First-principles data

NbCl₄ (niobium tetrachloride) [C2/m, no. 12]; r²SCAN+D4; formation energy per atom -1.61 eV/atom; vs experiment: formation enthalpy = -694.5 kJ/mol (298 K)
Mg₃NbGa₃ [R3̄m, no. 166]; r2SCAN; formation energy per atom -0.07 eV/atom
K₂CuTaSe₄ [Fddd, no. 70]; r2SCAN; formation energy per atom -1.11 eV/atom
PdCu₄ [P4₂/m, no. 84]; r2SCAN; formation energy per atom -0.07 eV/atom
Li3CuO3 [P42/mnm]; r2SCAN; formation energy per atom -1.63 eV/atom
TaW₂B₄ [Immm, no. 71]; PBE; formation energy per atom -0.49 eV/atom
NaCuNb2S4 [P63mc]; r2SCAN; formation energy per atom -1.19 eV/atom
Cs₅H₂₃ [P3, no. 143]; r2SCAN; formation energy per atom -0.07 eV/atom